{"compound": "orthorhombic intermetallic CuAu₄Sn", "space_group": "Pmmm", "method": "DFT (r2SCAN)", "3d-projected local density of states at the Fermi level per eV per copper atom": 0.12, "5d-projected local density of states at the Fermi level per eV per gold atom": 0.077, "5s-projected local density of states at the Fermi level per eV per tin atom": 0.092, "5p-projected local density of states at the Fermi level per eV per tin atom": 0.34}